Computed values

Calculations on Au3W on amorphous Al2O3 with r²SCAN (remark: a learned potential made the glass; this method failed a lab check: effective work function on HfO₂) yield an effective work function of 4.83 eV.

Calculations on the Nb(110) [Im$\bar{3}$m]/Mg$_{4}$Ta$_{2}$O$_{9}$(0001) [P$\bar{3}$c1] interface, fit 2 with r2SCAN+rVV10 yield a shortest distance across of 2.26 Å and an interface dipole of 2.46 eV.

Calculations on P6/mmm ScB2(11-20) on P42/mmc PtS(101) with r2SCAN+rVV10 yield a shortest distance across of 1.91 Å and an interface dipole of -1.34 eV.

With r2SCAN+rVV10, we obtain for the PrSF(001) [P4/nmm]/CoAl$_{2}$O$_{4}$(100) [Fd$\bar{3}$m] interface a work of separation of 2.23 J/m², a shortest distance across of 2.25 Å and an interface dipole of -1.19 eV.